First-principles data

* freestanding (101)-oriented tetragonal HfO2 (P42/nmc) thin film with a thickness of 5 cation layers, indices based on a 3.6 × 3.6 × 5.2 Å unit cell, F substituted for 1 O per 45 Å² on each face, 2 F per O removed: r²SCAN+rVV10 (remark: not checked against measurements; it may have no barrier to the lower form; only metastable; the k-mesh can miss a band edge) electron affinity measured from the bulk E_C to the mean of the two surface vacuum levels 3.27 eV
* a free-standing (010) film of 6 cation layers cut from monoclinic (P21/c) ZrO2, with 1 NH3 taken up on each face per 27 Å² cell: HSE06 on r²SCAN+rVV10 geometries (remark: not checked against measurements; sensitive to the arrangement of H; the k-mesh can miss a band edge) electron affinity measured from the bulk E_C to the mean of the two surface vacuum levels 2.16 eV
* freestanding (101)-oriented tetragonal Hf0.5Zr0.5O2 (P42/nmc) thin film with a thickness of 5 cation layers, indexed using lattice parameters 3.6, 3.6 and 5.2 Å, alternating planes of hafnium and zirconium, uptake of 4 H2O per 45 Å² cell on each face: r²SCAN+rVV10 (remark: not checked against measurements; it may have no barrier to the lower form; sensitive to the arrangement of H; only metastable; the k-mesh can miss a band edge) electron affinity from the bulk band edge for the surface with the higher vacuum level 0.97 eV, electron affinity from the bulk CBM at the surface with the lower vacuum level 0.95 eV